| formula | symmetry | case | method | remark | result |
|---|---|---|---|---|---|
| Al at the coincidence interface of Cu(001) with TiN(001) | - | one solute atom per 0.83 nm², matched at 13:9 surface cells, rotated by 33.7°, TiN strained by 1.5% and 1.5% | RPBE | not checked against measurements; an idealized interface, with no sites tried inside the TiN | lowest segregation energy, referenced to a substitutional site in bulk Cu (negative values favour segregation) -0.13 eV |
| bare Ru(0001) | - | ordered monolayer of the alkyne C6H10 (R-C≡CH → RCC* + ½ H2, R = butyl), 4.54 molecules per nm², 2 per cell | BEEF-vdW on rev-vdW-DF2 geometries | not checked against measurements | energy change per molecule on reaction of the gas with the uncoated surface (negative if energy is released) -2.08 eV; bare-surface work function Φ_0 5.23 eV |
| clean (110) surface of RuAl | - | surface Al atom (bonded to 6 Ru and 4 Al, and to Ga of the adsorbate; 0.1 Å below the adsorbate-free surface's top heavy atom) beside intact adsorbed GaMe3, coverage 1.00 × 10¹⁴ cm⁻² | PBEsol ΔSCF on r2SCAN+rVV10 geometries | its lab check passed, but had no case like this; at best metastable, as a reacted form is lower | Al 2p3/2 binding energy shift relative to the substrate peak 0.20 eV |
| monoclinic HfO2 | P21/c, #14 | C in an interstitial position (C_i), total magnetic moment 0 μB for q = 0 and 1 μB for q = -1, metastable configuration at q = -1 | DD-r2SCAN | a lower electronic state was found; one charge is never the lowest (negative U); the host also self-traps holes; such values missed their lab check | emission bandwidth at 0 K for hole capture by a center of charge -1 0.60 eV |
| clean (10-10) surface of AlN | - | surface Al atom (bonded to 3 N, and to O of the adsorbate; 0.1 Å below the adsorbate-free surface's top heavy atom) beside intact adsorbed acetylacetone (enol), coverage 1.08 × 10¹⁴ cm⁻² | r2SCAN on r2SCAN+rVV10 geometries | at best metastable, as a reacted form is lower | Q_Bader of Al (ground state) 2.41 e; Al Bader charge (core-hole state, incl. hole charge) 2.72 e |
| amorphous 1:1:4 indium-gallium-zinc oxide | - | 12 O atoms (those within 4 Å of the defect) at an O vacancy (charge +2; the missing O was bonded to 4 Zn; nearest metals Zn at 2.0 Å, Zn at 2.1 Å, Zn at 2.2 Å, Zn at 2.8 Å and Zn at 3.3 Å) | r2SCAN | not checked against measurements; a learned potential made the glass; without the cell's charged background, about 0.2 eV higher per unit of positive charge | average initial-state O 1s BE shift vs. the same atoms in the defect-free cell 0.10 eV |
| gas-phase reaction GeMe(NH2)3 → GeMe(NH2)2 + NH2 | - | - | a collision-limit estimate on ωB97M-V//PBE0-D3(BJ) | not checked against measurements | log10 of an upper bound on the high-pressure rate constant in s⁻¹ at 200 °C -21.2; log10 of an upper bound on the high-pressure rate constant in s⁻¹ at 300 °C -14.2; log10 of an upper bound on the high-pressure rate constant in s⁻¹ at 400 °C -9.3 |
| ruthenium interstitial in amorphous Ta2O5 | - | defect charge 0, energetically preferred site of each cell, arithmetic mean over cells | r2SCAN | a learned potential made the glass | electrons lost by Ru according to Bader charge analysis 0.61 e; total spin moment M_tot 0 Bohr magnetons |